compound  space group  system  theory  remark  result
amorphous In-Ga oxide (In:Ga = 1:1)  -  O atom (bonded to 3 In and 1 Ga; 3.23 Å from the defect) at an O vacancy holding one H (charge +1; as H on metal; the missing O was bonded to 2 In and 2 Ga; nearest metals Ga at 1.6 Å, In at 2.2 Å, In at 2.3 Å, Ga at 2.6 Å and Ga at 3.6 Å)  LAK on r2SCAN geometries  such values missed their lab check; a learned potential made the glass  quadrupole coupling C_Q of ¹⁷O -2.46 MHz
wurtzite ZnO  P6_3mc  Ir dopant on a Zn site, net spin 0 μB at charge +3 and 1 μB at charge +2  DFT-r2SCAN  one charge would lose its carrier to a band; such energies were too low in their lab check  vertical emission energy if radiative (electron capture at charge +3) 0.36 eV; vertical photoionization energy (hole release from charge +3) 0.90 eV
zinc-blende ZnS(110) with 1 ML of H2S (one per surface Zn), one-third dissociated into SH and H  -  band of the symmetric Hf-Cl stretch of Cl bonded to Hf (mixed with the Zn-S stretch of SH bonded to Hf and Zn; one mode per cell) at the reacting site after the step S-H* + HfCl4 → S-HfCl3* + HCl, 1.2 nm² cell  rev-vdW-DF2  not checked against measurements; the product may have lower forms  infrared intensity (per cell, field normal to the surface) 5.2 km/mol
a-InGaZnO4 (cooling rate 3 K/ps)  -  O atom (bonded to 2 In, 1 Ga and 1 Zn; 3.41 Å from the defect) at interstitial H (charge +1; as a hydroxyl; nearest metals Ga at 2.4 Å, Zn at 2.5 Å, In at 2.6 Å, In at 3.1 Å and Zn at 3.1 Å)  LAK on r2SCAN geometries  such values missed their lab check; a learned potential made the glass  quadrupole coupling C_Q of ¹⁷O 1.43 MHz